Computed values

ωB97M-V/SMD//B3LYP-D4 run on breaking of the Si-N bond by H₂PO₄⁻(aq) in SiN_x modeled as the cluster Si(NHSiH₃)F₂-NHSiH₃, associative pathway, 3 additional explicit waters, etchant concentration 1 mol/L (remark: this method missed its lab check; the change with temperature is unreliable; ωB97M-V's Si-N barriers are far below those from measured etch rates) finished: Gibbs free energy barrier at 80 °C (largest rise from the reactants or any preceding minimum) = 49.1 kJ mol⁻¹, log10 of the Eyring rate constant per bond (s⁻¹) at 80 °C and 1 M etchant = 5.6, Gibbs free energy barrier at 160 °C (largest rise from the reactants or any preceding minimum) = 65.0 kJ mol⁻¹, log10 of the Eyring rate constant per bond (s⁻¹) at 160 °C and 1 M etchant = 5.1
rev-vdW-DF2 run on the reaction Rh(acac)3* → Rh(acac)2* + acac* on Rh(211) precovered with 5.6 NH per nm², 1.78 nm² cell, acac: acetylacetonate (remark: this method missed its lab check on clean surfaces' barriers; DFT didn't follow the whole path; it binds differently on the clean surface; the clean surface's value is doubtful) finished: TS energy shift, covered minus clean surface, gas-referenced = 1.80 eV
DFT (PBEsol) run on Al [Fm3̄m], Mo randomly substituted for Al, N_defects/N_sites = 12.0/100 finished: shortest Mo–Mo distance = 2.58 Å, shortest Mo–Al distance = 2.62 Å, shortest Al–Al distance = 2.63 Å
detailed balance with unit sticking on RPBE//rev-vdW-DF2 run on C₂H₂ adsorbed on Al/Cu-terminated η2-CuAl(001) (axes b < c < a) (remark: the same calculation in rev-vdW-DF2 missed its lab check on binding energies) finished: log10 k_des(200 °C) in s⁻¹ = 0.3, log10 k_des(300 °C) in s⁻¹ = 3.1, log10 k_des(400 °C) in s⁻¹ = 5.1